DFT results

a learned potential run on WTa6Ti in R3m, pair: Ta Ti finished: minimum energy cost of exchanging two atoms (MLIP) = -0.17 eV, E(lowest other small-cell ordering) − E(this ordering) by MLIP = -12 meV atom⁻¹